First-principles data

With LAK, we obtain for a (100)-oriented surface of AlBN2 (space group No. 115) (9.8 Å thick) (remark: doubtful: it includes the strain energy of another functional's geometry) a surface formation energy of 1.92 J m⁻². Calculations on Cs2AgF5 (space group P4/mmm) with SevenNet-l3i5 (machine-learned potential) (remark: doubtful: it relaxed to a cell whose proportions differ from the given one's by over 8%) yield an elastic stiffness constant C44 of 6.00 GPa and an isotropic Poisson ratio (VRH) of 0.317. With BEEF-vdW, we obtain for a (001)-oriented slab of Cu2Mg4Y3 (roughly 8 angstroms thick, using the ordered phase's crystallographic axes, outermost yttrium atoms replaced by lutetium) a calculated bandgap of 0.00 eV. Calculations on Co3Fe4Ni2Pt (space group No. 38) with DFT-PBEsol yield a cell length a of 3.510 Å, a lattice constant b of 3.599 Å and a c of 17.81 Å. With PET-OMAD-S (machine-learned potential), we obtain for a neutral Zn-on-Sc antisite (8-fold site) in Sc4PtZn2Ga (space group R-3m) (32-atom cell, from the pure elements) a formation energy E_f of 0.95 eV. With DFT (LDA), we obtain for a neutral F vacancy in K2PdF6 (space group P-3m1) (27-atom cell, from the pure elements) (remark: doubtful: it includes the strain energy of another functional's geometry) a formation energy E_f of 3.07 eV. Calculations on neutral antisite Nb on the Ta sublattice (site 1 of 2) in N6NbTa2V3 (space group No. 174) (calculated in a cell of 36 atoms) with r2SCAN+SOC yield a density of states N(E) averaged over approximately E_F ± 0.4 eV of 0.246 states/eV per atom. With DFT (r2SCAN), we obtain for a neutral Al-site vacancy (5-fold site) in Al2O3 (space group No. 194) (calculated in a cell of 40 atoms) a net spin magnetic moment per cell of 3 μ_B and a largest on-site spin moment of 0.459 μ_B.